| Formula | Case | Functional | Remark | Distance from As to P (the 4 nearest P) [Å] | Stretching force constant between As and P (the 4 nearest P) [eV/Å²] |
|---|---|---|---|---|---|
| zinc-blende BP | As_B, zero net charge | PBEsol | rough, as its electronic state depends on the k-points | 2.28 | 9.9 |